1. Sn3Si2Ge (space group Cm): HSE06 hybrid DFT energy of mixing from SnGe and SnSi in the Imm2 structure 11.83 meV/atom